Computed values

Na₂Ca₂AsP [P4̄m2] | DFT-PBEsol | average volume per atom: 26.1 Å3/atom